- Mg5N8Ta3 (space group R-3m, #166): DFT-r2SCAN total magnetic moment per atom 0.00 μB per atom
- GeMnO4Zn (space group Pnma, #62): r2SCAN+U total magnetic moment per atom 0.00 μB per atom
- AuCuS3 (space group C2/c, #15): DFT-r2SCAN total magnetic moment per atom 0.00 μB per atom
- Zn5Te4Se (space group P3m1): r2SCAN+rVV10 total magnetic moment per atom 0.00 μB per atom
- Y6Pt2C (space group P21/c): DFT-HSE06 total magnetic moment per atom 0.00 μB per atom
- AgSiY (space group P-62m, #189): DFT-r2SCAN total magnetic moment per atom 0.00 μB per atom
- La6Ir3Sn (space group I4/mcm): DFT-r2SCAN total magnetic moment per atom 0.00 μB per atom
- YAsTe (space group Pnma): r2SCANh total magnetic moment per atom 0.00 μB per atom
- CoNa5O2Se (space group P4/mmm, #123): r2SCAN+rVV10 total magnetic moment per atom 0.00 μB per atom
- ordered PdSe0.5S0.5 (space group P-4m2, #115): DFT-r2SCAN total magnetic moment per atom 0.00 μB per atom
- Li2Ca3N6 (space group P63/mcm): DFT-r2SCAN (remark: the magnetic order is undecided) total magnetic moment per atom 0.03 μB per atom
- Cu4KSb2 (space group R-3m, #166): DFT-r2SCAN total magnetic moment per atom 0.00 μB per atom
- As4Be2GePb (space group I-4, #82): DFT-r2SCAN total magnetic moment per atom 0.00 μB per atom
- Bi2OS2 (space group P4/nmm): rev-vdW-DF2 total magnetic moment per atom 0.00 μB per atom
- Ag3GeO4 (space group P-43n, #218): DFT-r2SCAN total magnetic moment per atom 0.12 μB per atom
- CuHf4N3 (space group R-3m): r2SCAN+rVV10 total magnetic moment per atom 0.00 μB per atom